DFT results

Crystal, Space group, System, Functional, Remark, ¹⁴N principal hyperfine coupling constant (smallest in magnitude) [MHz], Intermediate-magnitude principal value of the ¹⁴N hyperfine tensor [MHz], Largest-magnitude principal value of the ¹⁴N hyperfine tensor [MHz], Core-polarization correction to the ¹⁴N Fermi-contact hyperfine coupling [MHz]
2H-aluminum nitride, -, "(Ti_Al + S_N) complex, charge +1, spin 1/2, about Cs symmetry, nucleus: N with 3 Al at 1.86 to 1.88 Å and 1 Ti at 1.99 Å, 1.99 Å from the atom with the most spin, mean of 2 alike", HSE06, -, 0.81, -3.27, -3.82, -0.57
sinoite (disilicon dinitride oxide), -, "(P_Si + C_N) complex, charge -1, spin 1/2, about C1 symmetry, nucleus: N with 2 Si at 1.72 to 1.73 Å and 1 P at 1.74 Å, 1.74 Å from the atom with the most spin", HSE06, this charge is never the stable one, 22.5, 22.6, 27.3, -0.84
beta-silicon nitride, No. 176, "(Ge_Si + Ge_Si) complex, charge -1, spin 1/2, about C1 symmetry, nucleus: N with 2 Si at 1.66 to 1.69 Å and 1 Ge at 1.93 Å, 1.93 Å from the atom with the most spin", HSE06, this charge is never the stable one, 82.3, 82.5, 104, -5.82